Calculated properties

With HSE06 hybrid DFT, we obtain for AlTi₂AsO₈ [I-42d, #122] (temperature: 300) a κ_L along c at room temperature (HSE06, phonon BTE) of 17.15 W m⁻¹ K⁻¹. Calculations on HoIr₃O₆ [C2/m, #12] (temperature: 300) with HSE06 hybrid DFT yield a κ_L along c at room temperature (HSE06, phonon BTE) of 9.90 W m⁻¹ K⁻¹. Calculations on Ba₃Lu₂Y₂O₉ [R3, #146] (temperature: 300) with HSE06 hybrid DFT yield a κ_L along c at room temperature (HSE06, phonon BTE) of 1.72 W m⁻¹ K⁻¹. With HSE06 hybrid DFT, we obtain for Al2S3 [I41/amd] (temperature: 300) a κ_L along c at room temperature (HSE06, phonon BTE) of 6.11 W m⁻¹ K⁻¹.